According to rev-vdW-DF2, the reaction Rh(CH3)(CO)2* → Rh(CO)2* + CH3* on Rh(100) (remark: this method missed its lab check) has an energy barrier for the surface reaction from the adsorbed initial state of 0.05 eV.